Q: What does rev-vdW-DF2 give for Sb substituting for Pb (next to 4 S and 2 Te) in triclinic ordered PbS₀.₅Te₀.₅ (space group P1̄, No. 2) (1 of 16 replaced)?
A: The calculated widest DOS gap near the Fermi level E_F is 0.464 eV and the calculated energy gap between occupied and unoccupied states is 0.000 eV.

Task: estimate the GGA-PBEsol result for Hf3TiIn2Al2 (space group I4mm).
Answer: volume 18.9 Å^3/atom